{"formula": "LaYGa₂Al₂", "sg": "P3̄m1", "xc": "MS2", "density of states within about 0.2 eV of the Fermi energy [states/eV per atom]": 0.629}
{"formula": "gold(I) iodide", "sg": "P3̄m1", "xc": "PBEsol+D3(BJ)", "lowest optical phonon frequency at Γ (imaginary shown as negative) [1/cm]": 42.03}
{"formula": "HfTe", "sg": "I4₁md", "xc": "rev-vdW-DF2", "lowest optical phonon frequency at Γ (imaginary shown as negative) [1/cm]": 82.36}
{"formula": "Ca₃LaFe₄C₄", "sg": "I4mm", "case": "-0.5% isotropic strain within the (100) plane", "xc": "GGA-PBEsol", "remark": "without LO-TO splitting", "ω_max(Γ) [1/cm]": 630}